crystal & space group & case & functional & result \\
\hline
LuCoZn & Imma & - & GGA-PBEsol & N(E) within ~0.2 eV of EF 0.649 states/eV per atom; shear modulus (VRH average) 55.80 GPa; Young's modulus (Voigt–Reuss–Hill average) 145.2 GPa; Poisson's ratio νH in the Hill approximation 0.301; polycrystalline longitudinal sound velocity 4.251 km/s; transverse sound velocity vt of the polycrystalline aggregate 2.268 km/s \\
W2NiAl3 & R-3m & uniaxially strained by -4.5% along [0001] & rev-vdW-DF2 & N(E) within ~0.2 eV of EF 0.391 states/eV per atom; E(ε) − E(0) 38.21 meV per atom; σ_uniaxial (tensile > 0) -20.30 GPa \\